Calculated properties

LDA predicts that Mn2Cr3AlSe8 (space group R-3m) has a maximum local spin moment of 4.099 μB.